Simulation summary

## ZnSn2 (space group C2/m)
LDA results
wavenumber of the lowest-lying optical phonon at the Brillouin zone centre (negative if imaginary): 14.55 cm-1

## TiGe (space group P-6m2), on the lattice of SnGe
r2SCAN results
wavenumber of the lowest-lying optical phonon at the Brillouin zone centre (negative if imaginary): -224.4 cm-1

## LiSr2AuO4 (space group P4/mmm)
optB86b-vdW results
wavenumber of the lowest-lying optical phonon at the Brillouin zone centre (negative if imaginary): 104.3 cm-1

## CrMn2Pd (space group Fm-3m)
MACE-MPA-0 (machine-learned potential) results
wavenumber of the lowest-lying optical phonon at the Brillouin zone centre (negative if imaginary): 166.2 cm-1